Simulation summary

When the TlAg(SeO4)2 (10-1) surface (No. 12) is calculated with DFT (r2SCAN), the valence band maximum below the vacuum level is 7.2 eV.
We ran r²SCAN+rVV10 on a (001) slab of strontium dioxide (SrO2) (No. 139) and found that its valence band maximum below the vacuum level is 5.1 eV.
When the MgHg2O3 (100) surface (No. 36) is calculated with DFT (r2SCAN), the valence band maximum below the vacuum level is 5.7 eV.
We ran DFT (r2SCAN) on the Mg2ZnS3 (110) surface (No. 36) and found that its valence band maximum below the vacuum level is 6.7 eV.
We ran DFT (r2SCAN) on the (11-1) surface of Cs3GeTe3 (C2/c) and found that its valence band maximum below the vacuum level is 3.5 eV.
When the Cu2CdSiSe2S2 (100) surface (No. 5) is calculated with DFT (r2SCAN), the valence band maximum below the vacuum level is 5.0 eV.
When the GeAs2Te4 (0001) surface (No. 166) is calculated with r²SCAN+D4, the valence band maximum below the vacuum level is 4.8 eV.
We ran DFT (r2SCAN) on the ZnInAlTe4 (100) surface (No. 82) and found that its valence band maximum below the vacuum level is 5.5 eV.
When the Mg2BN2Br (001) surface (No. 15) is calculated with DFT (r2SCAN), the valence band maximum below the vacuum level is 6.0 eV.
When the 1T-stannic selenide (0001) surface (No. 164) is calculated with r²SCAN+rVV10, the valence band maximum below the vacuum level is 6.3 eV.
We ran r²SCAN+rVV10 on the ZnAlAsTe (11-20) surface (No. 160) and found that its valence band maximum below the vacuum level is 5.4 eV.
We ran DFT (r2SCAN) on the SrAg2GeS4 (100) surface (No. 121) and found that its valence band maximum below the vacuum level is 5.4 eV.
When the MgSiAsP (012) surface (No. 24) is calculated with DFT (r2SCAN), the valence band maximum below the vacuum level is 5.4 eV.
We ran DFT (r2SCAN) on the (10-1) surface of Sr2ZnO3 (C2/c) and found that its valence band maximum below the vacuum level is 3.9 eV.
When the Li2SrBr4 (100) surface (No. 12) is calculated with r²SCAN+rVV10, the valence band maximum below the vacuum level is 7.4 eV.
We ran DFT (r2SCAN) on the Zn2OS (102) surface (No. 122) and found that its valence band maximum below the vacuum level is 6.2 eV.
We ran r²SCAN+U on the ZnCrF5 (110) surface (No. 15) and found that its valence band maximum below the vacuum level is 8.0 eV.
We ran r²SCAN+rVV10 on the MgCdTeS (11-20) surface (No. 156) and found that its valence band maximum below the vacuum level is 5.5 eV.
We ran DFT (r2SCAN) on the Dy2Te4O11 (001) surface (No. 15) (remark: 4f levels left out) and found that its valence band maximum below the vacuum level is 5.7 eV.
We ran r²SCAN+U on a (131) slab of trinickel bis(arsenate) (Ni3(AsO4)2) (No. 64) and found that its valence band maximum below the vacuum level is 6.9 eV.
We ran r²SCAN+rVV10 on the (001) surface of K2WSe4 (Pnma) and found that its valence band maximum below the vacuum level is 4.9 eV.
When a (101) slab of magnesium hydroxide fluoride (Mg(OH)F) (No. 62) is calculated with r²SCAN+rVV10, the valence band maximum below the vacuum level is 6.5 eV.
When the Bi2Al4O9 (010) surface (No. 55) is calculated with r²SCAN+rVV10, the valence band maximum below the vacuum level is 5.8 eV.
We ran DFT (r2SCAN) on the langasite-type calcium tantalum aluminum silicate (10-10) surface and found that its valence band maximum below the vacuum level is 6.7 eV.